Computed values

aqueous wet-etch step in which two HF together break the Si-O bond of the SiO2 model SiF3-OSi(OH)3, 3 additional explicit water molecules, 1 M preassociated etchant, alternative associative pathway, not the lowest path found; ωB97M-V/SMD//B3LYP-D4 (remark: this method missed its lab check); overall free-energy barrier ΔG‡ (25 °C, largest climb from the reactants or any earlier minimum) 39.1 kJ/mol
m-zirconia, substitutional magnesium on the zirconium site (Mg_Zr), lowest-energy structure taken separately for each charge; HSE (remark: not checked against measurements); algebraically smallest eigenvalue of P_ij, the elastic dipole tensor, in the 0 charge state (positive if the crystal expands) -6.4 eV; median of the three elastic dipole tensor eigenvalues for the defect with charge 0 (positive when the crystal tends to expand) -3.0 eV; highest principal component of the elastic dipole tensor, P_max (charge state 0, positive for expansion of the host) 4.5 eV
4H-silicon carbide, phosphorus-oxygen pair (P_Si–O_C), 4H polytype, charge +2, spin 1/2, on the hexagonal site of C and the quasi-cubic site of Si, about Cs symmetry, nucleus: C with 4 Si at 1.87 to 1.90 Å, 4.57 Å from the atom with the most spin, mean of 2 alike; DD-PBE0 on HSE06 geometries; carbon-13 contact hyperfine coupling 12.9 MHz; dipolar part of the ¹³C hyperfine interaction, (A∥ − A_iso)/2 1.75 MHz; spin-up minus spin-down electron count in the atom's Voronoi cell 0.017 electrons
amorphous In-Ga-Zn-O (In:Ga:Zn = 4:2:3), In atom (bonded to 5 O at 2.03 to 2.22 Å), defect-free quenched configuration #5; r²SCAN (remark: such values missed their lab check, which had only other elements; a learned potential made the glass); ¹¹⁵In quadrupolar coupling constant C_Q 302 MHz; asymmetry parameter η of the electric field gradient tensor 0.81
solid In(C15H27P2) (C15H27P2 has SMILES CC(C)(C)c1pc(C(C)(C)C)c(C(C)(C)C)[p-]1), molecular crystal, space group P-1, 2 formula units per primitive cell, an ordered model of a disordered crystal; r²SCAN-D4//rev-vdW-DF2 (remark: the same calculation in rev-vdW-DF2 missed its lab check on differences between like compounds); static sublimation energy without vibrational contributions 109.2 kJ/mol; sublimation enthalpy at 298 K from the static energy with a −2RT correction 104.3 kJ/mol; static sublimation energy (D4 dispersion term only) 77.4 kJ/mol
periclase (magnesium oxide), magnesium divacancy (V_Mg–V_Mg), lowest-energy structure taken separately for each charge; HSEsol (remark: the supercell may bias an open shell's anisotropy; not checked against measurements); lowest (most negative or least positive) strain derivative of the formation energy among defect orientations, (001) biaxial tension, charge state -2, Fermi level at the valence band maximum -102 meV/%; largest (most positive) strain derivative of the formation energy among defect orientations, (001) biaxial tension, charge state -2, Fermi level at the valence band maximum -92 meV/%; strain derivative of the defect formation energy for uniaxial stress along [110] (tensile strain positive), charge state -2, E_F at the VBM, minimum over defect orientations -89 meV/%; upper limit over orientations of the formation energy vs. tensile strain slope, uniaxial stress along [110], charge -2, Fermi energy at the valence band edge 4 meV/%
amorphous InGaZnO4 of low density (5.53 g/cm³), O atom (bonded to 1 Ga and 2 Zn; 3.54 Å from the defect) at an O vacancy holding one H (charge -1; as H on metal; the missing O was bonded to 1 In, 2 Ga and 1 Zn; nearest metals Ga at 1.8 Å, In at 2.5 Å, Ga at 2.5 Å, Zn at 2.7 Å and Zn at 2.9 Å); r²SCAN (remark: not checked against measurements; a learned potential made the glass; it may ionize in a larger cell; metals trap two of the electrons, and in HSE06 such forms are almost never as stable as charge +1; includes a lasting rearrangement of the glass; without the cell's charged background, about 0.2 eV higher per unit of positive charge; with the core hole its sign may differ); initial-state O 1s core-level shift (CLS) from the mean O binding energy in the defect-free film -0.67 eV; initial-state O 1s core-level binding energy shift relative to the same atom in the defect-free structure -0.49 eV
amorphous In-Ga-Zn-O (In:Ga:Zn = 2:1:1), O atom (bonded to 2 In and 2 Zn; 2.56 Å from the defect) at interstitial H (charge -1; as H on metal; nearest metals In at 1.8 Å, Zn at 2.0 Å, In at 2.8 Å, In at 2.9 Å and Ga at 2.9 Å); HSE06 on r²SCAN geometries (remark: such values missed their lab check; a learned potential made the glass; usually not the lowest form at this charge); ¹⁷O quadrupolar coupling constant C_Q 3.61 MHz
NH3* on Ru(0001) with C5H5 preadsorbed at 1.9 nm⁻², supercell area of 1.59 nm²; r²SCAN+rVV10//rev-vdW-DF2 (remark: the same calculation in rev-vdW-DF2 missed its lab check on clean surfaces); adsorption energy, with more negative values meaning stronger binding -0.93 eV
amorphous TiO2 with 4.1 OH per nm², reaction O-H* + Hf(NMe2)4 → O-Hf(NMe2)3* + HNMe2 (Hf(NMe2)4 = tetrakis(dimethylamido)hafnium) at a full inhibitor layer of aniline (bound by aniline + OH* → C6H6N* + H2O; 2.7 per nm²), 1.46 nm² cell; r²SCAN+rVV10 (remark: one patch of a glass that a learned potential made); TS bond length of the reacting H–N pair 1.47 Å; TS bond length of the reacting Hf–O pair 2.43 Å; TS bond length of the reacting O–H pair 1.09 Å; TS bond length of the reacting Hf–N pair 2.17 Å
reaction of H3PO4 with Ga(OH)2(H2O)–SbH2 (model compound for GaSb) that cleaves the Ga–Sb linkage in aqueous solution, 3 extra explicit H2O, [etchant] = 1 M, incoming ligand coordinates to the metal first; LC-ωPBE-D3(BJ)/SMD//B3LYP-D4 (remark: this method missed its lab check; the metal has fewer neighbors than in many solids, so may react far more easily than its film; the metal may hold too few waters; ωB97M-V's barriers on metals are below measured ones); overall free-energy barrier ΔG‡ (25 °C, largest climb from the reactants or any earlier minimum) 75.5 kJ/mol; lg(k/s⁻¹) per bond from Eyring theory at 25 °C and c(etchant) = 1 mol/L -0.4
gas-phase dissociative ionization e⁻ + RuCpMe(CO) → RuCpMe⁺ + CO + 2 e⁻; r²SCAN-D4//ωB97X-D3(BJ) (remark: not checked against measurements); thermochemical threshold E_th(0 K) 9.04 eV
aqueous [Si(C6H4NO2)(OH)4]⁻, octahedral, singlet, ligand bound by 1 carboxyl O and 1 ring N; ligand, in any protonation state: picolinate; ωB97M-V/SMD//B3LYP-D4 with 12 explicit outer waters; net intrinsic atomic orbital charge of the outer-sphere water molecules -0.41 e
Al,Sc-codoped polar orthorhombic (Pca2_1) HfO2 with Al on 6.25% and Sc on 6.25% of the cation sites and compensating vacancies on 3.12% of the O sites, zero pressure, single Hf28Al2Sc2O62 SQS realization, uniform (no nucleation or domain walls) switching via Pbcm with through-plane O displacement past the cations; r²SCAN+rVV10 (remark: not checked against measurements); polarization reversal barrier 178.9 meV per formula unit; relative energy of the reversed state (initial state = 0, dopants not redistributed) 31.8 meV per formula unit; spontaneous polarization P_s (half the switched charge along c) 77.3 μC/cm²
V_O in amorphous In-Ga-O (In:Ga = 1:5 at. ratio), 180-atom supercell, sample 4; DD-PBE0 + transition-state theory with r²SCAN prefactors (remark: a learned potential made the glass; not checked against measurements; corrected for the glass's own relaxation); log10 of the defect diffusion coefficient in cm²/s at 100 °C, with the Fermi level at the CBM and trapping at charge 0 -35.4; log10 of the defect diffusion coefficient in cm²/s at 200 °C, with the Fermi level at the CBM and trapping at charge 0 -28.1; log10 of the defect diffusion coefficient in cm²/s at 300 °C, with the Fermi level at the CBM and trapping at charge 0 -23.2; log10 of the defect diffusion coefficient in cm²/s at 400 °C, with the Fermi level at the CBM and trapping at charge 0 -19.8
aqueous cleavage of the Si-Si bond of SiH-Si under the dimer of a nine-atom cage cut from Si(100) and capped with H (a cluster model of silicon) by water, direct pathway with no adduct intermediate, in pure water, 3 extra water molecules treated explicitly; ωB97M-V/SMD//B3LYP-D4 (remark: this method missed its lab check); gas-phase electronic energy term in the Gibbs free energy barrier ΔG‡ at 25 °C 151.8 kJ/mol; contribution of implicit solvation to the free energy of activation at 25 °C -67.9 kJ/mol; ΔZPVE term in ΔG‡ (25 °C) -1.5 kJ/mol; thermal enthalpy contribution to ΔG‡ at 25 °C -1.0 kJ/mol; entropic contribution (−TΔS‡) to the Gibbs free energy of activation at 25 °C 47.4 kJ/mol